Computed values

Calculations on a neutral S-on-Pb antisite (site 4 of 4) in Pb7SnS8 (P4/mmm) (32-atom cell) with BEEF-vdW (remark: doubtful: the moment doesn't fit the electron count, so bands are partly filled on this k-mesh) yield a net magnetic moment of the simulation cell (spin only) of 1.891 Bohr magnetons and a maximum local spin moment of 0.839 Bohr magnetons.
With r2SCAN, we obtain for Ni at the Si position in FeSi-type RuSi (P2₁3) (1 in every 16 substituted) (remark: doubtful: the moment doesn't fit the electron count, so bands are partly filled on this k-mesh) a net magnetic moment of the simulation cell (spin only) of 1.04 Bohr magnetons and a maximum local spin moment of 0.658 Bohr magnetons.
Calculations on Au at the Sn position in LiNbO3-type ZnSnO₃ (R3c) (1 in every 8 substituted) with TASK yield a net magnetic moment of the simulation cell (spin only) of 0.996 Bohr magnetons and a maximum local spin moment of 0.445 Bohr magnetons.
Calculations on S at the N position in Ba₂NH (P-3m1) (1 in every 9 substituted) with HSE06 (remark: doubtful) yield a net magnetic moment of the simulation cell (spin only) of 0.256 Bohr magnetons and a maximum local spin moment of 0.006 Bohr magnetons.